Crystal & Case & Functional & Remark & E$_{f}$^eff at 300 °C (relative to stoichiometric bulk) [eV] \\
\hline
the Nb adatom on Si-terminated C40 NbSi2(10-12) & ideal cut, lowest-energy termination & DFT (PBEsol) & not checked against measurements; its lowest form is Nb on Si's site plus Si adatom; this ideal face wouldn't be stable in equilibrium & 1.50 \\
V_W on the Si–W-terminated C11b WSi$_{2}$(110) surface & surface reconstruction not considered & DFT (PBEsol) & not checked against measurements; this ideal face wouldn't be stable in equilibrium; may not be converged with the cell's size & -0.15 \\
Si adatom on Ni/Si-terminated δ-Ni2Si(001) & unreconstructed, termination with the lowest surface energy & RPBE & not checked against measurements; its lowest form is Ni vacancy plus Si adatom plus Ni adatom; this ideal face wouldn't be stable in equilibrium & 0.73 \\